Simulation summary

Q: What does LDA give for Zr2AsN (P4/mmm)?
A: The near-Fermi-level density of states (DOS, window half-width ≈ 0.4 eV) is 0.435 states/eV per atom and the maximum zone-centre phonon frequency ω_max of the modelled cell is 372.2 1/cm.

Task: estimate the r2SCAN result for Si on the C site in Co3GaC (Pm-3m) (1 in 7).
Answer: near-Fermi-level density of states (DOS, window half-width ≈ 0.4 eV) 0.848 states/eV per atom

Task: estimate the PBEsol result for Sn on the Sb site in Sr3Pd4Bi2Sb2 (P-3m1) (16.7% Sn).
Answer: near-Fermi-level density of states (DOS, window half-width ≈ 0.4 eV) 0.410 states/eV per atom

Q: What does r2SCAN+rVV10 give for Ru substituting for Fe in Co2FeAl (Fm-3m) (1 in 8)?
A: The near-Fermi-level density of states (DOS, window half-width ≈ 0.4 eV) is 0.336 states/eV per atom, the near-EF spin polarization is 10.19 %, the total spin magnetic moment of the cell is 40.1 μB and the maximum local spin moment is 2.959 μB.

Task: estimate the PBEsol result for HfFeAuSi2 (I-4m2).
Answer: near-Fermi-level density of states (DOS, window half-width ≈ 0.4 eV) 0.607 states/eV per atom

Q: What does optPBE-vdW give for Ni6Zn2C (P4/mmm)?
A: The near-Fermi-level density of states (DOS, window half-width ≈ 0.4 eV) is 0.603 states/eV per atom.

Q: What does PBEsol give for Au on the Pt site (site 1 of 4) in Pt7In3 (P-1) (1 in 21)?
A: The near-Fermi-level density of states (DOS, window half-width ≈ 0.4 eV) is 0.503 states/eV per atom.

Task: estimate the HISS result for a neutral Nb antisite on the Au site in Ta3Nb2Au (P4/mmm) (24-atom cell).
Answer: near-Fermi-level density of states (DOS, window half-width ≈ 0.4 eV) 0.714 states/eV per atom

Q: What does r2SCAN+rVV10 give for BiRu3O6 (R3)?
A: The near-Fermi-level density of states (DOS, window half-width ≈ 0.4 eV) is 0.625 states/eV per atom.

Task: estimate the PBEsol result for a neutral Pd antisite on the Mo site in MoPd4 (I4/m) (30-atom cell).
Answer: near-Fermi-level density of states (DOS, window half-width ≈ 0.4 eV) 0.860 states/eV per atom

Q: What does r2SCAN give for NbMoWCrN2 (P4mm)?
A: The near-Fermi-level density of states (DOS, window half-width ≈ 0.4 eV) is 0.394 states/eV per atom, the near-EF spin polarization is 10.99 %, the maximum local spin moment is 2.530 μB and the ΔE_mix vs. P4mm NbMo2CrN2 and P4mm NbW2CrN2 is -6.516 meV/atom.

Q: What does optB88-vdW give for Ge on the Al site (7-fold site) in Mg3Ag2Al7 (R-3m) (1 in 28) (remark: doubtful)?
A: The near-Fermi-level density of states (DOS, window half-width ≈ 0.4 eV) is 0.339 states/eV per atom.

Q: What does PBEsol give for a neutral In vacancy in Ag12In6Sn (R-3) (38-atom cell)?
A: The near-Fermi-level density of states (DOS, window half-width ≈ 0.4 eV) is 0.341 states/eV per atom.

Q: What does optPBE-vdW give for neutral interstitial H in La5CSe4 (I4) (40-atom cell)?
A: The near-Fermi-level density of states (DOS, window half-width ≈ 0.4 eV) is 0.510 states/eV per atom.

Task: estimate the PBEsol+SOC result for Y3Au2Al3 (P-62m).
Answer: near-Fermi-level density of states (DOS, window half-width ≈ 0.4 eV) 0.618 states/eV per atom

Q: What does r2SCAN+rVV10 give for a neutral Zn antisite on the Ga site in YZnGa2 (P4/mmm) (32-atom cell)?
A: The near-Fermi-level density of states (DOS, window half-width ≈ 0.4 eV) is 0.331 states/eV per atom.

Q: What does r2SCAN give for a neutral Nb vacancy in Z phase (NbCrN) (24-atom cell)?
A: The near-Fermi-level density of states (DOS, window half-width ≈ 0.4 eV) is 0.414 states/eV per atom.

Q: What does mTASK give for LaCr2P2 (I4/mmm)?
A: The near-Fermi-level density of states (DOS, window half-width ≈ 0.4 eV) is 0.510 states/eV per atom, the near-EF spin polarization is -24.55 % and the maximum local spin moment is 2.801 μB.

Task: estimate the r2SCAN+SOC result for YZr2Cu9 (R-3m).
Answer: near-Fermi-level density of states (DOS, window half-width ≈ 0.4 eV) 0.653 states/eV per atom

Task: estimate the PBEsol result for LaY5As5P (Cm).
Answer: near-Fermi-level density of states (DOS, window half-width ≈ 0.4 eV) 0.141 states/eV per atom and ΔE_mix vs. C2/m LaY5As6 and C2/m LaY5P6 1.653 meV/atom

Task: estimate the r2SCAN result for a neutral Au vacancy (site 1 of 5) in PtAu15 (P-6m2) (32-atom cell).
Answer: near-Fermi-level density of states (DOS, window half-width ≈ 0.4 eV) 0.290 states/eV per atom

Q: What does HSE06 give for a neutral Ir antisite on the Zr site in BaZrIr (P4/nmm) (24-atom cell)?
A: The near-Fermi-level density of states (DOS, window half-width ≈ 0.4 eV) is 0.688 states/eV per atom.

Q: What does r2SCAN give for a neutral Sc vacancy in ScNi2Au (P4/mmm) (32-atom cell)?
A: The near-Fermi-level density of states (DOS, window half-width ≈ 0.4 eV) is 0.684 states/eV per atom.

Task: estimate the r2SCAN result for a neutral Sr vacancy in Sr2Zr2Sb2OF2 (I4/mmm) (36-atom cell).
Answer: near-Fermi-level density of states (DOS, window half-width ≈ 0.4 eV) 0.277 states/eV per atom

Q: What does LDA+SOC give for a neutral Pu antisite on the Rh site in PuRh3 (Pm-3m) (32-atom cell)?
A: The near-Fermi-level density of states (DOS, window half-width ≈ 0.4 eV) is 2.001 states/eV per atom, the total spin magnetic moment of the cell is 26.69 μB, the maximum local spin moment is 3.480 μB and the magnitude of the largest atomic orbital magnetic moment is 2.713 μB.

Q: What does PBEsol give for Fe on the Ir site (4-fold site) in Hf3Ir5B2 (P4/mbm) (1 in 20)?
A: The near-Fermi-level density of states (DOS, window half-width ≈ 0.4 eV) is 0.322 states/eV per atom.

Task: estimate the optPBE-vdW result for B substituting for Te in Hf3Te2 (I4/mmm) (10% B).
Answer: near-Fermi-level density of states (DOS, window half-width ≈ 0.4 eV) 0.639 states/eV per atom

Q: What does HSE12 give for Hf on the K site in KAg2 (P63/mmc) (1 in 12)?
A: The near-Fermi-level density of states (DOS, window half-width ≈ 0.4 eV) is 0.310 states/eV per atom.

Q: What does AM05 give for a neutral Co antisite on the Ru site (site 2 of 3) in Sc6Ru5Co (Immm) (24-atom cell)?
A: The near-Fermi-level density of states (DOS, window half-width ≈ 0.4 eV) is 0.969 states/eV per atom.

Q: What does LDA give for neutral interstitial C in Co2Al3Si (Fd-3m) (24-atom cell)?
A: The near-Fermi-level density of states (DOS, window half-width ≈ 0.4 eV) is 0.455 states/eV per atom.

Task: estimate the PBEsol result for Sc2MoGa5 (I4mm).
Answer: near-Fermi-level density of states (DOS, window half-width ≈ 0.4 eV) 0.431 states/eV per atom

Task: estimate the PBEsol result for Bi substituting for Ir in NbIr3 (Pm-3m) (1 in 24).
Answer: near-Fermi-level density of states (DOS, window half-width ≈ 0.4 eV) 0.426 states/eV per atom